Calculated properties

crystal, space group, case, theory, result
ordered Hf0.2Ti0.8Fe, P4/mmm, -, DFT (r2SCAN), n(Hf 5d) per atom summed over filled states 3.2; centroid of the occupied Hf 5d PDOS (E_F = 0) -2.90 eV; n(Ti 3d) per atom summed over filled states 2.9; centroid of the occupied Ti 3d PDOS (E_F = 0) -2.43 eV; n(Fe 3d) per atom summed over filled states 7.0; centroid of the occupied Fe 3d PDOS (E_F = 0) -2.05 eV
Y3Au2Si4, C2/m, -, DFT (r2SCAN), stiffness coefficient c46 -10.0 GPa
Au6Ge2Sb, C2/m, 121Sb nuclear gamma resonance (NGR) spectrum, DFT (r2SCAN), Sb isomer shift δ (vs. InSb) -2.26 mm/s; Sb quadrupole interaction eQV_zz 3.60 mm/s; EFG tensor eigenvalue V_zz for Sb -8.21 ×10²¹ V/m²; (V_xx − V_yy)/V_zz at the Sb site 0.14
BaSc2S4, Pnma, -, DFT (r2SCAN), B_0 72 GPa
Cs3UCl6, P21/c, -, hybrid DFT (HSE06), size of the largest magnetic moment inside any uranium atomic sphere 2.72 Bohr magnetons
Rb2GaB5O10·4H2O, C2221, -, DFT (r2SCAN), average Bader volume of Rb 26.1 Å^3; average Bader volume of Ga 8.8 Å^3; average Bader volume of H 2.0 Å^3; average Bader volume of B 1.6 Å^3; average Bader volume of O 18.1 Å^3
Sr2MnInSe5, Cmc21, -, r2SCAN+rVV10, average Sr Bader charge 1.52 e; average Mn Bader charge 1.19 e; average In Bader charge 1.13 e; average Se Bader charge -1.07 e
Rb2Sc2SnS6, C2/m, -, r2SCAN+rVV10, average Bader volume of Rb 27.5 Å^3; average Bader volume of Sc 10.1 Å^3; average Bader volume of Sn 14.4 Å^3; average Bader volume of S 30.9 Å^3
IrPt2Ga8, C2/m, -, DFT (r2SCAN), imaginary part of the dielectric constant due to interband transitions at 3 eV 18; imaginary part of the dielectric constant due to interband transitions at 5 eV 10
MnNiP, Pnma, -, DFT (r2SCAN), modulus of elasticity in shear 76.0 GPa; Young's modulus of elasticity 192 GPa; Poisson ratio 0.27; ρ_calc 6.72 g cm⁻³; B 136 GPa; elastic anisotropy (universal index) 0.11
InSbS4, Imma, -, r2SCAN shifted to the HSE06 gap, n_∞ 2.61; optical dielectric constant 6.81; refractive index n (λ = 589 nm) 2.86; birefringence in the long-wavelength limit 0.106; Δn(589 nm) 0.165; direct-transition absorption onset at α = 1 × 10⁴ cm⁻¹ 1.83 eV
HgMnGa4S8, P-4, -, DFT (r2SCAN), VB1–VB2 splitting in the spin channel of the VBM 0.10 eV
MgTi3N4, Cmmm, -, DFT (r2SCAN), unscreened Drude plasma frequency ħω_p 5.10 eV; minimum Drude plasma frequency over polarization directions 4.97 eV; lowest plasmon energy 11.71 eV; solar-weighted absorptance of an optically thick sample 49 %; fraction of daylight transmitted by a 10-nm-thick film 68 %; width of the energy range where the principal components of Re ε differ in sign 0.00 eV
La3Mg4Rh4, Immm, -, DFT (r2SCAN), imaginary part of the dielectric constant due to interband transitions at 3 eV 13; imaginary part of the dielectric constant due to interband transitions at 5 eV 5.6
Ba3ScZn4, P4/mmm, -, DFT (r2SCAN), stiffness coefficient c11 46.4 GPa; stiffness coefficient c12 22.4 GPa; stiffness coefficient c13 20.3 GPa; stiffness coefficient c33 59.9 GPa; stiffness coefficient c44 19.1 GPa; stiffness coefficient c66 29.5 GPa
La2Ni2In, P4/mbm, -, DFT (r2SCAN), stiffness coefficient c11 90.2 GPa; stiffness coefficient c12 53.7 GPa; stiffness coefficient c13 55.6 GPa; stiffness coefficient c33 91.2 GPa; stiffness coefficient c44 36.4 GPa; stiffness coefficient c66 35.1 GPa